{"formula": "Σ5(310) molybdenum grain boundary with sulfur segregated to interstitial site 1 and carbon to both interstitial site 3 and the tight substitutional site", "xc": "PET-MAD (a learned potential)", "segregation energy per defect [eV]": -1.21, "excess volume [Å]": 1.87}
{"formula": "Sb substituting for Si in atomic plane 4 of the interface between amorphous Ti0.50(Si,Ge)0.50 and Si0.5Ge0.5 (site 1, coordinated by 3 Ge and 1 Si, sample 9)", "xc": "a tunnelling model on r2SCAN (VASP, relaxed, spin orbit: False)", "log10 of the contact resistivity in Ω cm²": -9.52}
{"formula": "Mo Σ3(112) grain boundary with C substituted at the loose site", "xc": "PET-MAD (a learned potential)", "segregation energy per defect [eV]": -1.34, "excess volume [Å]": 0.452}
{"formula": "the insertion of AlCl into H3Si-OH", "xc": "ωB97M-V (PySCF)", "binding energy of the complex [kJ/mol]": 29.88, "insertion barrier [kJ/mol]": 47.19, "reaction energy [kJ/mol]": -105.71}
{"formula": "atom of selenium moving along Si(III)-O-Si(IV) bridge 12 (bridging angle 140°) at the model A interface between (001)-oriented silicon and SiO2", "xc": "PET-MAD (a learned potential)", "energy change in the hop [eV]": 0.0764, "migration barrier [eV]": 1.39}
{"formula": "Σ13(510) grain boundary in Mo with O in hole 1 and C in hole 2 and C in hole 3", "xc": "PET-MAD (a learned potential)", "segregation energy per defect [eV]": -1.20, "boundary energy [J/m²]": -0.587, "excess volume [Å]": 0.792}
{"formula": "Ge hopping along Si¹⁺-C(for Si¹⁺)-NH(for O) at a Si(110)/SiO2 interface, model A (entry 48: Si-Si 2.31 Å, Si-O-Si 146°) at +1.4% strain", "xc": "PET-MAD (a learned potential)", "energy change in the hop [eV]": -2.05, "migration barrier [eV]": 0.0798}
{"formula": "O on Mg–Pb–Mg(0001) under +0.8% strain", "xc": "PET-MAD (a learned potential)", "O adsorption energy at 1/4 ML [eV]": -5.27, "O adsorption energy from 1/4 to 1/2 ML [eV]": -5.74, "O adsorption energy from 1/2 to 1 ML [eV]": -6.08, "upright O vibration at 1/4 ML [cm⁻¹]": 205}